According to r²SCAN with HSE06 band edges, a Be3Ir gate electrode on amorphous HfO2 (remark: a learned potential made the glass; doubtful) has a Schottky barrier to the valence band of 4.245 eV. According to r2SCAN, VAu2 on AlN(10-10) has an interfacial energy of 1.64 J m⁻². At the r2SCAN level, Ta2Si on Si(111), with segregated Ir shows an interfacial energy of 0.80 J m⁻². According to r²SCAN+rVV10 with HSE06 band edges, ZnSb2O6(100) covered by IrO2(100) (remark: this method failed a lab check: a barrier's change between two metals on one substrate) has a Schottky barrier to the conduction band of 0.00 eV and a Schottky barrier to the valence band of 2.81 eV. According to r2SCAN, Ta/4H-SiC(000-1) has an interfacial energy of 0.95 J m⁻². At the r²SCAN with HSE06 band edges level, a crystalline Ag3Ta gate electrode on amorphous ZrO2, with 7 O/nm² at the interface (remark: a learned potential made the glass; doubtful) shows a Schottky barrier to the valence band of 3.037 eV. At the r²SCAN+rVV10 level, Pnma Ni2Ge(001) on P2/c InTaO4(110) shows a minimum interfacial distance of 1.98 Å and an interfacial dipole of 0.23 eV. At the r2SCAN level, a Ti3W gate electrode on amorphous Al2O3 (remark: a learned potential made the glass) shows a Φm of the separated electrode of 3.533 eV and a work of separation with slabs frozen at the interface geometry of 3.778 J m⁻². At the HSE06 with r²SCAN's spin-orbit shift level, a WTeS/PtSeS heterobilayer shows a calculated bandgap of PtSeS of 2.111 eV and a calculated bandgap of WTeS of 1.649 eV. At the r2SCAN level, Nb3Ir on Si(110) shows an interfacial energy of 0.38 J m⁻². According to r²SCAN+rVV10, the AlN(11−20)/Sr(111) interface has a film–substrate separation of 2.27 Å. At the r²SCAN+rVV10 level, Sn(100) on Ta2Si(101) (CuAl2 structure) shows an interfacial work of separation of 2.49 J m⁻², an effective work of adhesion min(W_sep, 2γ_metal) of 1.19 J m⁻², a contact angle θ of 0 degrees and a film–substrate separation of 2.02 Å. At the r2SCAN level, a crystalline MgTi gate electrode on amorphous Al2O3 (remark: a learned potential made the glass) shows a Φm of the separated electrode of 3.666 eV and a work of separation with slabs frozen at the interface geometry of 2.994 J m⁻². According to r²SCAN+rVV10 with HSE06 band edges, Cmc21 MoP2(010) on C2/m As2Te3(100) (remark: this method failed a lab check: a barrier's change between two metals on one substrate) has a Schottky barrier to the conduction band of 0.12 eV and a Schottky barrier to the valence band of 0.54 eV. At the r²SCAN+rVV10 level, V2B3(010) on NaH(100) shows a minimum interfacial distance of 1.82 Å and an interfacial dipole of 2.68 eV. According to r²SCAN+rVV10 with HSE06 band edges, the MgTe2(100)/BaNiF6(10-10) heterojunction has a valence band offset Ev(MgTe2) − Ev(BaNiF6) of 3.12 eV and a conduction band offset Ec(MgTe2) − Ec(BaNiF6) of 0.88 eV.